DFT results

* B-Ta2O5 [C2/c], P on O's site, on the 8f site with 2 Ta neighbours at a mean 1.92 Å: r2SCAN dNN(P–Ta) at q = -1 2.24 Å, P displacement from the ideal lattice site, charge state -1 0.79 Å